DFT results

Crystal & Space group & Case & Functional & Result & expt. \\
\hline
Mn2Rh3Sb & P-3m1 & +3% biaxial strain in the (0001) plane, other dimensions held & PBEsol & computed VBM–CBM gap 0.00 eV & - \\
monoclinic TlGaAl3O8 & Cm, monoclinic & - & MACE-MPA-0 (machine-learned potential) & E_f -2.26 eV per atom & - \\
monoclinic Hg2SO4 & P2/c, monoclinic & - & r2SCAN+D3(BJ) & E_f -1.10 eV per atom & formation enthalpy -743.1 kJ/mol (monoclinic, 298 K) \\
orthorhombic TaIr2 & Cmmm, orthorhombic & uniaxial [100] strain of -1.5% & PET-OMat-S (machine-learned potential) & volume 15.4 Å³ per atom & - \\
monoclinic TiNb4N5 & C2/m, monoclinic & at 12 GPa & PBEsol & mean density of states in a window of roughly ±0.2 eV centred on E_F 0.395 states/eV per atom & - \\
monoclinic Pt4MgGa5 & Cm, monoclinic & - & LDA & computed VBM–CBM gap 0.00 eV & - \\
monoclinic ordered In0.5Ga0.5S0.25Se0.75 & Pm, monoclinic & -3.6% equibiaxial strain in (001) & rev-vdW-DF2 & hole effective mass (harmonic mean over directions) 0.291 m0; strain energy E_s 20.87 meV atom⁻¹; mean in-plane normal stress in the tension-positive convention -3.647 GPa & - \\
orthorhombic TiPd3 & Pmmn, orthorhombic & -1.5% equibiaxial strain in (001) & PBEsol & strain energy E_s 7.212 meV atom⁻¹; mean in-plane normal stress in the tension-positive convention -5.144 GPa & - \\